Simulation summary

Within r2SCAN meta-GGA, V3W2Cr intermetallic (Cmmm, no. 65) (remark: metallic, and in good metals electrons carry most of the heat) is found to have a B/G of 2.55, a vl of 5.18 km/s, a transverse speed of sound of 2.63 km/s, a mean sound velocity vm of 2.95 km/s, a ΘD of 364 K and a theoretical minimum κL of 1.0 W/mK.

Within r2SCAN+U+rVV10, FrTlMnCl4 (P21/m) is found to have a valence-band separation Ev1 − Ev2 within the VBM spin channel of 0.08 eV.

CsNiAsF6 (C2) was studied in r2SCAN+U, where its E_above_hull equals 124 meV/atom and its density equals 3.87 g cm⁻³.

Within r2SCAN+rVV10, Ca2RhBi2 intermetallic (C2/m, no. 12) is found to have an ε2^inter(3 eV) of 9.2 and an ε2^inter(5 eV) of 6.6.

orthorhombic CuS (Cmcm) was studied in HSE06 hybrid DFT, where its computed bandgap energy equals 0.00 eV.

C7H6Cl2N4 (P2_1/c, no. 14) was studied in r2SCAN+rVV10, where its average Bader volume per C atom equals 8.4 Å3, its average Bader volume per H atom equals 6.2 Å3, its average Bader volume per N atom equals 13.6 Å3 and its average Bader volume per Cl atom equals 29.9 Å3.

Within r2SCAN+rVV10, Cu2ZnSnTeSe3 (Cm, no. 8) is found to have a B/G of 2.49, a vl of 4.09 km/s, a transverse speed of sound of 2.09 km/s, a mean sound velocity vm of 2.35 km/s, a ΘD of 242 K and a theoretical minimum κL of 0.55 W/mK.

Zr3Co2NiAl3 intermetallic (P-62m, no. 189) was studied in r2SCAN meta-GGA, where its largest magnetic moment from the spin density integrated over an atomic sphere equals 1.04 Bohr magnetons, its average spin splitting within 1 eV below the valence band maximum equals 0.012 eV, its mean spin-splitting energy over the first 1 eV of the unoccupied bands equals 0.009 eV, its largest transport spin polarization equals 0.0 % and its min E(other magnetic orders) − min E(altermagnetic orders) equals 14 meV per magnetic atom.

Within HSE06 hybrid DFT, LaAcO2Se (I4mm, no. 107) is found to have a computed minimum direct band gap of 3.60 eV, a computed band gap with SOC of 3.29 eV and a computed smallest direct gap including spin–orbit coupling (SOC) of 3.40 eV.

Within r2SCAN+rVV10, C6H5CuN4O2S (P2_1/c, no. 14) is found to have an elastic constant C11 of 62.7 GPa, an elastic constant C12 of 13.0 GPa, an elastic constant C13 of 22.9 GPa, an elastic constant C22 of 36.0 GPa, an elastic constant C23 of 12.8 GPa and an elastic constant C33 of 17.8 GPa.

Within r2SCAN meta-GGA, TiPt12Sn3 intermetallic (P4/mmm, no. 123) is found to have an optical reflectivity R at 450 nm of 60 %, an optical reflectivity R at 550 nm of 62 %, an optical reflectivity R at 633 nm of 60 % and an optical reflectivity R at 650 nm of 61 %.

Within r2SCAN meta-GGA, La2NiRh4P3 (lanthanum nickel rhodium phosphide) (P-4m2, no. 115) is found to have an average La Bader charge of 1.59 e, an average Ni Bader charge of 0.02 e, an average Rh Bader charge of -0.43 e and an average P Bader charge of -0.50 e.